Calculated properties

HSE06 run on RbLaMo2O8 in P4/nnc finished: calculated widest gap near the Fermi level = 5.545 eV, calculated gap between filled and empty levels = 5.545 eV
PBEsol run on BaP10 in Cmc21, Cs_{Ba} center, 1 out of 6 finished: calculated widest gap near the Fermi level = 0.891 eV, calculated gap between filled and empty levels = 0.000 eV